When HfVGa4 [Pmmm] is calculated with PET-OMat-S (machine-learned potential), the formation enthalpy is -0.13 eV atom⁻¹.
When Hg7S6Se [Imm2] is calculated with PBEsol, the formation enthalpy is -0.18 eV atom⁻¹.
When Sn2CGe [P-4m2] is calculated with SevenNet-l3i5 (machine-learned potential), the formation enthalpy is 0.58 eV atom⁻¹.
When a sheet of GaGe2SbS5 is calculated with SCAN (remark: doubtful: it includes the strain energy of another functional's geometry), the formation enthalpy is -0.30 eV atom⁻¹.
When WMoIrO9 [P4mm] is calculated with LDA (remark: doubtful: it includes the strain energy of another functional's geometry), the formation enthalpy is -1.80 eV atom⁻¹.
We ran PBEsol on W3Co3Ge2Si [P-62m] and found that its formation enthalpy is -0.12 eV atom⁻¹.
When TaNbN2 [Imm2] (Imm2 order with 58% unlike pairs) is calculated with PET-OMat-S (machine-learned potential), the formation enthalpy is -1.17 eV atom⁻¹.
When BaLuO2I [Cmcm] is calculated with SevenNet-0 (machine-learned potential), the formation enthalpy is -2.82 eV atom⁻¹.
When SrCaRuO4 [I4mm] is calculated with MACE-MPA-0 (machine-learned potential), the formation enthalpy is -2.21 eV atom⁻¹.
We ran revPBE on ordered Hf0.5Ti0.5WO4 [Cmm2] and found that its formation enthalpy is -2.37 eV atom⁻¹.
When ordered Cd0.25Hg0.25Zn0.5S [P3m1] is calculated with optB88-vdW, the formation enthalpy is -0.76 eV atom⁻¹.
We ran r²SCAN on ordered Mg0.5Zn0.5Al2O4 [F-43m] and found that its formation enthalpy is -3.14 eV atom⁻¹.
When ordered Si0.5Ge0.5 [P3m1] is calculated with RPBE (remark: doubtful: it includes the strain energy of another functional's geometry), the formation enthalpy is 0.04 eV atom⁻¹.
We ran AM05 on Sn5Pb4Si [R3m] and found that its formation enthalpy is 0.20 eV atom⁻¹.
We ran PBE on Al2SbAs [P-4m2] (remark: doubtful: it includes the strain energy of another functional's geometry) and found that its formation enthalpy is -0.29 eV atom⁻¹.
When SrCaTi2O6 [Imm2] is calculated with PBEsol, the formation enthalpy is -3.22 eV atom⁻¹.